Simulation summary

| crystal | space group | system | method | remark | result | measured |
|---|---|---|---|---|---|---|
| Al2GaInSb4 | I-4, tetragonal | - | DFT-PBEsol | - | theoretical largest energy gap near the Fermi level 0.579 eV; theoretical HOMO-LUMO gap 0.579 eV | - |
| TaV2Si6 | C222 | (001) surface, 6.4 Å film | DFT-PBEsol | - | work function Φ 4.33 eV | - |
| AuPdCs2O4 | Amm2, orthorhombic | neutral native Cs interstitial, pure-element reservoirs, 32-atom supercell | r²SCAN+SOC | doubtful: it includes the strain energy of another functional's geometry | formation enthalpy -2.10 eV | - |
| GaAs | P42/mnm | - | PET-OMat-S+D3(BJ) (machine-learned potential) | - | formation energy -0.20 eV atom⁻¹ | GaAs (F-43m): formation enthalpy = -17 kcal/mol (298 K) |
| Ca2YAu3 | Cmmm | - | DFT (r2SCAN) | - | lattice parameter a 5.071 Å; cell parameter along the b axis 15.39 Å; lattice constant c 3.580 Å | - |
| Ru2PN3 | Pm, monoclinic | - | MACE-MPA-0 (machine-learned potential) | - | V/N 10.8 A^3/atom | - |
| AuN2Se | P-1, triclinic | - | GW (G₀W₀@HSE06) | - | theoretical E_gap 2.68 eV | - |
| Ga2PtMgSr | Imm2, orthorhombic | (100) surface, t_film = 6.5 Å | DFT (r2SCAN) | - | γ_surf 1.00 J/m² | - |
| Co3Ir3Ru | P63/m, hexagonal | neutral missing Ru atom, 28 atoms/cell | hybrid DFT (HSE06) | - | near-Fermi-level density of states (DOS, window half-width ≈ 0.4 eV) 0.430 states/eV per atom; spin polarization ratio near the Fermi energy 16.39 %; maximum local spin moment 2.319 μ_B | - |
| In2ScRbCl6 | R3, rhombohedral | neutral native Cl interstitial, 30 atoms/cell | DFT-PBEsol | - | theoretical largest energy gap near the Fermi level 1.503 eV; theoretical HOMO-LUMO gap 0.000 eV | - |
| Ga2Fe3 | - | (10-11)-oriented slab, approx. thickness 8 Å, Ru instead of the outermost Fe | DFT (r2SCAN) | - | theoretical E_gap 0.00 eV | - |
| InZnPS | R3m, rhombohedral | (11-20) surface, t_film = 4.0 Å | hybrid DFT (HSE06) | - | ionization energy 6.26 eV | - |
| MgLa2Zn3Al4 | P-4m2 | neutral Mg-on-Al antisite (site 2 of 3), 30-atom cell, from the pure elements | optPBE-vdW | doubtful: it includes the strain energy of another functional's geometry | formation enthalpy 0.42 eV | - |
| Al2InP2Sb | Imm2, orthorhombic | (100) surface, t_film = 12.3 Å | r²SCAN+D3(BJ)-ATM | - | γ_surf 0.76 J/m² | - |
| RhFeTa4 | - | (101)-oriented slab, approximately 8 Å thick | DFT (r2SCAN) | - | near-Fermi-level density of states (DOS, window half-width ≈ 0.2 eV) 0.999 states/eV per atom | - |
| AlInSrTe4 | P4/nbm, tetragonal | (100) surface, t_film = 4.1 Å | PET-OMat-S (machine-learned potential) | - | γ_surf 0.16 J/m² | - |
| B20 iron monosilicide | - | substitutional W on the Fe site, 1 of 16 replaced | DFT-PBEsol | doubtful: the moment doesn't fit the electron count, so bands are partly filled on this k-mesh | total spin moment per cell 3.611 μ_B; maximum local spin moment 0.554 μ_B | - |
| Ga7LiNb10 | P1, triclinic | middle pair | SOGGA | - | near-Fermi-level density of states (DOS, window half-width ≈ 0.4 eV) 0.590 states/eV per atom | - |
| GaY3Se6 | Cmc21, orthorhombic | - | DFT (r2SCAN) | - | formation energy -1.82 eV atom⁻¹ | - |
| Pd2GdSi | Pnma, orthorhombic | (100) surface, t_film = 3.7 Å | DFT-PBEsol | - | γ_surf 1.62 J/m² | - |
| ZnCuAs | Cmc21, orthorhombic | substitutional S on the As site, 1 of 8 replaced | DFT-PBEsol | doubtful: this method may have relaxed the cell to another structure than the given one | substitution energy -0.08 eV | - |
| Ta2ZrSi2 | P4/mbm, tetragonal | (101) surface, t_film = 9.3 Å | DFT-PBEsol | - | near-Fermi-level density of states (DOS, window half-width ≈ 0.2 eV) 0.631 states/eV per atom | - |
| SnMnF6 | P-1, triclinic | - | hybrid DFT (HSE06) | - | lattice parameter a 5.616 Å; cell parameter along the b axis 5.618 Å; lattice constant c 5.720 Å | - |
| Ni3PdSc4 | R-3m, rhombohedral | (10-10) surface, t_film = 6.5 Å | hybrid DFT (HSE06) | - | near-Fermi-level density of states (DOS, window half-width ≈ 0.2 eV) 0.573 states/eV per atom | - |
| Al2Y4O | I4/mmm, tetragonal | (100) surface, t_film = 6.8 Å | DFT (r2SCAN) | - | near-Fermi-level density of states (DOS, window half-width ≈ 0.2 eV) 0.924 states/eV per atom | - |
| TiV2Ag2S6 | C2/m, monoclinic | - | PET-MAD-S 1.6 (machine-learned potential) | - | lowest zone-center optical phonon frequency (negative if imaginary) 31.53 cm^-1 | - |
| Zr3Ta2AlC2 | P3m1 | (11-20) surface, 7.9 Å film | DFT (LDA) | doubtful: it includes the strain energy of another functional's geometry | γ_surf 2.65 J/m² | - |
| W2TaS3Se3 | Cm, monoclinic | - | mBEEF | - | near-Fermi-level density of states (DOS, window half-width ≈ 0.2 eV) 0.323 states/eV per atom | - |
| RbAlSbH | R3m | - | hybrid DFT (HSE06) | - | theoretical E_gap 2.44 eV | - |
| Ni2Mn | I41/amd, tetragonal | - | MEAM (force field) | - | V/N 11.4 A^3/atom | - |
| CuFeSb | - | (100) film, about 8 Å thick, with Mn for the outermost Cu | DFT (r2SCAN) | - | magnetization M 1.42 μB/atom | - |
| AlIn6P2As5 | Cm, monoclinic | neutral Al on the P site (next to 4 In), pure-element reservoirs, 42-atom supercell | rMS-RPBEl | doubtful: it includes the strain energy of another functional's geometry | formation enthalpy 2.62 eV | - |